First-principles data

Q: What does DFT (PBE) give for delafossite CuInO$_{2}$ (R-3m) (under biaxial strain of -2% in the (0001) plane)?
A: The energy relative to the unstrained structure is 7.689 meV/atom.

Q: What does PBE+D3(BJ) give for PbSnP$_{2}$ (R3m) (under biaxial strain of +4.5% in the (0001) plane) (remark: doubtful)?
A: The energy relative to the unstrained structure is 27.88 meV/atom.

Q: What does MACE-MPA-0 (machine-learned potential) give for a freestanding sheet of GeBi$_{2}$STe$_{3}$ (uniaxial strain of +4.5% in the sheet plane, transverse to the shortest primitive vector, no Poisson relaxation)?
A: The energy relative to the unstrained structure is 9.292 meV/atom and the uniaxial stress (tension positive) is 2.845 N/m.

Task: estimate the MACE-MPA-0 (machine-learned potential) result for GeSi2C3 (P63mc) (-1.6% biaxial strain in the (11-20) plane).
Answer: energy relative to the unstrained structure 8.216 meV/atom and average in-plane normal stress (+ tensile, − compressive) -7.518 GPa

Q: What does DFT-LDA give for ordered Sc$_{0.5}$Al$_{0.5}$N (C2/m) (under biaxial strain of -1.6% in the (010) plane)?
A: The energy relative to the unstrained structure is 8.768 meV/atom and the average in-plane normal stress (+ tensile, − compressive) is -9.388 GPa.

Q: What does GFN1-xTB (tight binding) give for W$_{7}$Nb (P-4m2) (uniaxial [100] strain of +1.6%)?
A: The energy relative to the unstrained structure is 8.300 meV/atom and the uniaxial stress (+ tensile, − compressive) is 9.078 GPa.

Task: estimate the DFT (PBE) result for YSc$_{2}$N$_{3}$ (P-3m1) (under biaxial strain of -1.6% in the (0001) plane).
Answer: energy relative to the unstrained structure 8.967 meV/atom and average in-plane normal stress (+ tensile, − compressive) -7.127 GPa

Q: What does DFT (PBE) give for Ta$_{2}$NbN$_{3}$ (P-6) (+2% (10-10) biaxial strain, out-of-plane dimension fixed)?
A: The energy relative to the unstrained structure is 19.67 meV/atom and the average in-plane normal stress (+ tensile, − compressive) is 13.04 GPa.

Q: What does PET-OMat-S+D3(BJ) (machine-learned potential) give for VAl$_{3}$O$_{6}$ (R3) (+2% (0001) biaxial strain, out-of-plane dimension fixed)?
A: The energy relative to the unstrained structure is 12.67 meV/atom and the average in-plane normal stress (+ tensile, − compressive) is 10.70 GPa.

Q: What does PET-OMat-S (machine-learned potential) give for KTiSe$_{2}$ (R3m) (-4.5% (0001) biaxial strain, out-of-plane dimension fixed)?
A: The energy relative to the unstrained structure is 32.89 meV/atom and the average in-plane normal stress (+ tensile, − compressive) is -5.015 GPa.

Task: estimate the Stillinger-Weber (force field) result for ordered ZnS$_{0.5}$Se$_{0.5}$ (P3m1) (under biaxial strain of -1.5% in the (0001) plane).
Answer: energy relative to the unstrained structure 4.303 meV/atom and average in-plane normal stress (+ tensile, − compressive) -2.227 GPa

Q: What does SevenNet-0 (machine-learned potential) give for LiNbS$_{2}$ (P-6m2) (under biaxial strain of -1% in the (0001) plane)?
A: The energy relative to the unstrained structure is 0.998 meV/atom and the average in-plane normal stress (+ tensile, − compressive) is -1.020 GPa.